Calculated properties

With r2SCAN+rVV10, we obtain for the etch step (*O)3SiH + HF(g) → (*O)3SiF + H2(g) (HF replacing H) on α-cristobalite SiO2(101) with 4.9 Si-H per nm² (1.63 nm² supercell) a Si-F distance at the transition state (a bond that the reaction forms) of 1.98 Å, a H-H distance at the transition state (a bond that the reaction forms) of 0.96 Å, a fluorine–hydrogen separation in the transition state for the bond that breaks of 1.20 Å, a silicon–hydrogen separation in the transition state for the bond that breaks of 1.67 Å and a lower bound for the imaginary wavenumber at the transition state of 875 1/cm.